We ran r2SCAN+rVV10 on the band of the C-C stretch of CH bonded to two C and Ru (mixed with the bend of CH bonded to two C and Ru; C-C stretch of CH2 bonded to two C; the higher in wavenumber of 2 such; one mode per cell) at the reacting site before the step O-Ru(EtCp)* + N2H4 → O-Ru(NHNH2)* + EtCpH (earlier: Ru(EtCp)(dmpd) binds at O-H and loses dmpd as Hdmpd; dmpd = 2,4-dimethylpentadienyl) on α-cristobalite SiO2(101) with 4.9 single silanols per nm² (1.6 nm² cell) (remark: such values missed their lab check in r2SCAN+rVV10) and found that its harmonic frequency is 1482 cm⁻¹.
When a surface O atom (bonded to 3 Hf, and to In of the adsorbate; 1.4 Å below the adsorbate-free surface's top heavy atom) beside intact adsorbed InCl3 on (-111)-oriented monoclinic HfO2 after surface hydroxylation (2.3 × 10¹⁴ terminal and 2.3 × 10¹⁴ bridging OH groups/cm²) (θ = 0.76 nm⁻²) is calculated with r2SCAN ΔSCF on r2SCAN+rVV10 geometries (remark: its lab check passed, but had no case like this), the binding energy Eb of the oxygen 1s level with respect to the vacuum level of the surface without adsorbates (calibrated to one measured line) is 535.07 eV, the ΔBE(O 1s) vs. the substrate peak is -0.14 eV, the initial-state term of ΔEB(O 1s) relative to the substrate line is -0.14 eV and the O 1s core-level shift from the substrate line (final-state part only) is 0.00 eV.